Simulation summary

## orthorhombic Bi2CsF7 in Cmmm, no. 65
HSE06 results
theoretical Eg (direct): 4.891 eV

## BeP2 in P21/c
HSEsol results
theoretical Eg (direct): 1.696 eV

## tetragonal MgRb2Cl2I2 in I4/mmm, no. 139, (100)-oriented surface, 7.6 Å thick film
mBEEF results
theoretical Eg (direct): 3.698 eV

## monoclinic USbAsO6 in Cm, no. 8, two-dimensional crystal, thickness 1 layer
HSE06+D3(BJ) results
theoretical Eg (direct): 3.773 eV

## trigonal ZnCdBa2O2S2 in P3m1, no. 156, (11-20)-oriented surface, 10.2 Å thick film
PBEsol results
theoretical Eg (direct): 2.251 eV

## monoclinic CuSe2Cl in P21/c, no. 14, two-dimensional crystal, 5 layers thick
r2SCAN-L results
theoretical Eg (direct): 0.793 eV
expt.: bulk CuSe2Cl (P21/c): optical gap 1.6 eV (single crystal, 298 K, spectral reflectance)

## orthorhombic InSbTe3 in Pnma, no. 62, two-dimensional crystal, 4 layers thick
HSE06+D3(BJ) results
theoretical Eg (direct): 1.264 eV
directional harmonic mean hole mass ⟨1/mh*⟩⁻¹: 0.394 mₑ

## monoclinic Cd2BaCs2Se4 in C2/m, no. 12
HISS+SOC results
theoretical Eg (direct): 2.593 eV
directional harmonic mean hole mass ⟨1/mh*⟩⁻¹: 0.859 mₑ